DFT results

| Formula | Symmetry | Method | Remark | Highest spin moment of any atom [μ_B] |
|---|---|---|---|---|
| PbFe2P4O14 | P-1, No. 2 | DFT-LDA | not the ground state | 4.196 |
| FeNiTe | P-3m1 | r²SCAN+rVV10 | doubtful: differences from other cells or methods may come from unequal k-meshes, smearings or other settings | 2.940 |